Calculated properties

## Ta(NtBu)(NEt2)3 adsorbed on a free monolayer of MoS2, with one top S in 16 missing, coverage 0.72 × 10¹⁴ cm⁻², molecular state
RPBE-D3//r2SCAN+rVV10 results
remark: not checked against measurements; the gap nearly closes, so it's sensitive to the cell and method
adsorption energy E_ads (negative = exothermic): -1.18 eV

## atomic O adsorbed on hydroxylated bixbyite Y2O3(111), with 3.1 bridging OH per nm², coverage 0.52 per nm²
r2SCAN+rVV10 results
remark: not checked against measurements; a bond of the surface opens
adsorption energy E_ads (negative = exothermic): -3.02 eV
adsorption energy using one-half the total energy of free O₂ as the zero: -0.18 eV

## ZrCl4 adsorbed on fluorinated α-Al2O3(0001), with 15.3 bridging F per nm², coverage 0.73 per nm², intact
RPBE-D3//r2SCAN+rVV10 results
remark: not checked against measurements
adsorption energy E_ads (negative = exothermic): -0.39 eV

## SiH3F adsorbed on Si-terminated IrSi(011) (axes b < a < c)
optB88-vdW//rev-vdW-DF2 results
remark: the same calculation in rev-vdW-DF2 missed its lab check; some starts fell apart, so it may be short-lived
E_ads (negative if bound): -0.30 eV
formation energy (gas-phase references: HF, SiH₄, H₂): -1.47 eV

## RhCl(CO)₂ adsorbed on the Rh (111) facet
r2SCAN+rVV10//rev-vdW-DF2 results
remark: the same calculation in rev-vdW-DF2 missed its lab check; the slab's lower magnetic state isn't used
E_ads (negative if bound): -4.14 eV
ΔE_f (vs. Rh(s), CH₄(g), H₂O(g), HCl(g), H₂(g)): 1.51 eV

## Si₂H₆ on AlN(0001) terminated by a 3:1 mix of NH₂ and NH₃ on the top Al atoms, coverage 1.00 × 10¹⁴ cm⁻², molecular state
RPBE-D3//r2SCAN+rVV10 results
remark: not checked against measurements; the slab has an unscreened polarization field
adsorption energy E_ads (negative = exothermic): -0.33 eV

## SiMe3(NHSiMe3) adsorbed on bare monoclinic WO3(001), coverage 0.92 × 10¹⁴ cm⁻², molecular state
r2SCAN+rVV10 results
remark: not checked against measurements; the gap nearly closes, so it's sensitive to the cell and method; at best metastable, as a reacted form is lower in r2SCAN+rVV10
adsorption energy E_ads (negative = exothermic): -1.04 eV

## Ru(EtCp)2 adsorbed on Ru(0001) precovered with 0.6 (EtCp) per nm², 1.59 nm² cell
RPBE//rev-vdW-DF2 results
remark: the same calculation in rev-vdW-DF2 missed its lab check on clean surfaces
E_ads (negative if bound): 0.73 eV
adsorption energy relative to that on the clean surface (positive = destabilized): 0.15 eV

## acetic acid adsorbed on dried amorphous SiO2, with strained, exposed Si and 1.4 free OH per nm², coverage 0.69 × 10¹⁴ cm⁻², molecular state
RPA@PBEsol//r2SCAN+rVV10 results
remark: the same calculation in CCSD(T)-corrected RPA+rSE missed its lab check; one small patch, and a learned potential made the glass; the surface is metastable, as it has a lower form; at best metastable, as a reacted form is lower in r2SCAN+rVV10
adsorption energy E_ads (negative = exothermic): -1.29 eV

## Me2AlCl adsorbed on the Si(100)-(2×1) surface with each dimer atom capped by one H, coverage 0.85 × 10¹⁴ cm⁻², molecular state
rev-vdW-DF2//r2SCAN+rVV10 results
remark: not checked against measurements; counts from the monomer, though the vapour can be largely dimers
adsorption energy E_ads (negative = exothermic): -0.55 eV

## Ti(NMe2)4 adsorbed on fluorinated monoclinic ZrO2(-111), with 18.0 F per nm², coverage 0.75 per nm², intact
ωB97M-V//r2SCAN+rVV10 results
remark: not checked against measurements; the surface is metastable, as it has a lower form; a bond of the surface opens
adsorption energy E_ads (negative = exothermic): -1.31 eV

## SiH4 adsorbed on Ni/Si-terminated NiSi(111)
optB88-vdW//rev-vdW-DF2 results
remark: the same calculation in rev-vdW-DF2 missed its lab check
E_ads (negative if bound): -0.31 eV

## Ir(MeCp)(chd) adsorbed on Ir(211), chd: 1,3-cyclohexadiene
r2SCAN+rVV10//rev-vdW-DF2 results
remark: the same calculation in rev-vdW-DF2 missed its lab check; some starts fell apart, so it may be short-lived
E_ads (negative if bound): -5.58 eV
energy of formation from Ir(s), CH₄(g) and H₂(g): 9.61 eV

## cyclo[CH(SiCl3)CHCHCHCH] adsorbed on Si-terminated TaSi2(10-12)
rev-vdW-DF2 results
remark: this method missed its lab check
E_ads (negative if bound): -1.30 eV
E_f (vs. HCl(g), SiH₄(g), CH₄(g), H₂(g)): 2.14 eV

## Mo(N(CH3)2)4 adsorbed on Mo(110) precovered with 11.4 O per nm², cell cross-section 1.75 nm^2
rev-vdW-DF2 results
remark: this method missed its lab check on clean surfaces; includes a transfer of charge that depends on the cell, and is probably overstated; an adsorbed state may be short-lived; it may split as it lands; the layer has a lower arrangement that the search missed
E_ads (negative if bound): -2.20 eV

## ScBr₃* on ScSi(010) (Sc/Si termination, cell with c < a < b)
optB88-vdW//rev-vdW-DF2 results
remark: the same calculation in rev-vdW-DF2 missed its lab check; the program warned about an electronic state
E_ads (negative if bound): -4.17 eV
energy of formation from Sc(s), HBr(g) and H₂(g): -8.75 eV

## O₃ adsorbed on the clean Cu₂O(111) surface, coverage 0.81 × 10¹⁴ cm⁻², molecular state
rev-vdW-DF2//r2SCAN+rVV10 results
remark: the gap nearly closes, so it's sensitive to the cell and method; distant slab atoms move, so it may depend on the cell's size; the surface is metastable, as it has a lower form
adsorption energy E_ads (negative = exothermic): -2.19 eV

## pyridine adsorbed on hydroxylated monoclinic HfO2(-111), with 2.3 terminal OH and 2.3 bridging OH per nm², coverage 0.76 × 10¹⁴ cm⁻², molecular state
rev-vdW-DF2//r2SCAN+rVV10 results
remark: not checked against measurements
adsorption energy E_ads (negative = exothermic): -1.29 eV

## SiMe3(NMe2) adsorbed on TiN(111), with a full layer of O in the places of the next N, and H on one O in three, coverage 1.08 × 10¹⁴ cm⁻², molecular state
RPA@PBEsol//r2SCAN+rVV10 results
remark: not checked against measurements; an idealized termination
adsorption energy E_ads (negative = exothermic): -1.01 eV

## SiH3(NMe2) adsorbed on hydroxylated hexagonal La2O3(0001), with 10.0 OH per nm², coverage 0.83 × 10¹⁴ cm⁻², molecular state
ωB97M-V//r2SCAN+rVV10 results
remark: not checked against measurements; one of several forms of this termination; the surface is metastable, as it has a lower form
adsorption energy E_ads (negative = exothermic): -0.90 eV

## SiMe3(NMe2) adsorbed on bare Cu(111), coverage 1.14 per nm², intact
vdW-DF2 results
remark: the same calculation in r2SCAN+rVV10 missed its lab check
adsorption energy E_ads (negative = exothermic): -0.58 eV

## MoOBr on Si-terminated tetragonal MoSi₂(112)
optB88-vdW//rev-vdW-DF2 results
remark: the same calculation in rev-vdW-DF2 missed its lab check
E_ads (negative if bound): -5.66 eV
reaction energy to form it from solid molybdenum and gaseous HBr, H₂O and H₂: -2.56 eV

## HBr on the (111) face of fluorinated bixbyite In₂O₃ with 3.4 bridging F/nm², coverage 0.56 × 10¹⁴ cm⁻², molecular state
rev-vdW-DF2//r2SCAN+rVV10 results
remark: not checked against measurements; at best metastable, as a reacted form is lower in r2SCAN+rVV10
adsorption energy E_ads (negative = exothermic): -0.43 eV

## InMe3 adsorbed on fluorinated rutile TiO2(110), with 5.2 terminal F and 5.2 bridging F per nm², coverage 0.87 × 10¹⁴ cm⁻², molecular state
r2SCAN+rVV10 results
remark: not checked against measurements; partly dissociated, with a bond stretched by over 18%; the gap nearly closes, so it's sensitive to the cell and method; depends on the slab's thickness; the surface is metastable, as it has a lower form; at best metastable, as a reacted form is lower in r2SCAN+rVV10
adsorption energy E_ads (negative = exothermic): -1.45 eV